{"compound": "underdense amorphous InGaZnO4 of density 5.24 g/cm³", "system": "In atom (bonded to 5 O; 2.67 Å from the defect) at interstitial H (charge -1; as a hydroxyl; nearest metals In at 2.5 Å, In at 2.7 Å, Zn at 2.8 Å, In at 2.8 Å and In at 3.1 Å)", "method": "DFT-r2SCAN", "remark": "such values missed their lab check, which had only other elements; a learned potential made the glass; metals trap two of the electrons, and in HSE06 such forms are almost never as stable as charge +1; includes a lasting rearrangement of the glass", "C_Q (e²qQ/h) of ¹¹⁵In [MHz]": -307, "EFG tensor asymmetry": 0.53}
{"compound": "amorphous indium gallium zinc oxide with an atomic ratio of In:Ga:Zn = 2:1:2", "system": "In atom (bonded to 5 O at 2.04 to 2.37 Å), defect-free, melt-quenched sample 4", "method": "DFT-r2SCAN", "remark": "such values missed their lab check, which had only other elements; a learned potential made the glass", "C_Q (e²qQ/h) of ¹¹⁵In [MHz]": -126, "EFG tensor asymmetry": 0.30}